First-principles data

BeNaO4P in P21/c | r²SCAN+rVV10 | density 2.71 g/cm^3 | E_hull (compound itself excluded from the hull) 32 meV per atom | E_coh 5.53 eV per atom; vs lab value: BeNaO4P (beryllonite, P21/c): density = 2.831 g/cm³ (theoretical, from unit cell)